Simulation summary

| compound | space group | functional | formation energy [eV/atom] |
|---|---|---|---|
| Hg₅S₂Se₂Te | Imm2, orthorhombic | LDA | -0.20 |
| W₃Mo | P2/m, monoclinic | PBE | 0.00 |